Computed values

monoclinic Pd5Se4 (10-1) (P21/c) by DFT-r2SCAN → WF 5.3 eV
Nb3P (P42/n), (110) surface by DFT-r2SCAN → WF 3.4 eV
Ca7Ga3N2 (Cmmm), (110) surface by DFT-PBEsol → WF 2.9 eV
orthorhombic TiGeSi (151) (Cmcm) by DFT-r2SCAN → WF 4.4 eV
Sr2AgGe3 (Fmmm), (110) surface by DFT-r2SCAN → WF 3.4 eV
monoclinic Sr8Fe3N8 (010) (C2/m) by DFT-r2SCAN → WF 2.5 eV
monoclinic Ti4TaIr (010) (C2/m) by DFT-r2SCAN → WF 4.4 eV
cubic MgTiAu2 (111) (Fm-3m) by DFT-r2SCAN → WF 3.9 eV
Zr3CAs (Cmcm), (130) surface by DFT-r2SCAN → WF 3.7 eV
hexagonal lithium monoboride (LiB) (P63/mmc), (10-10)-oriented surface by DFT-r2SCAN → WF 2.0 eV
monoclinic Sc5Se2 (11-1) (C2/c) by DFT-r2SCAN → WF 3.1 eV
orthorhombic La2Ni (210) (Pnma), spin-unpolarized by DFT-PBEsol → WF 2.9 eV
Ti3Rh5 (Pbam), (041) surface by DFT-r2SCAN → WF 4.6 eV
tetragonal Pr2MgSi2 (210) (P4/mbm) by DFT-r2SCAN → WF 3.8 eV
D022-TiGa3 (I4/mmm), (110) surface by DFT-r2SCAN → WF 4.2 eV
hexagonal Zr5Sn3O (10-12) (P63/mcm) by r2SCAN+rVV10 → WF 4.0 eV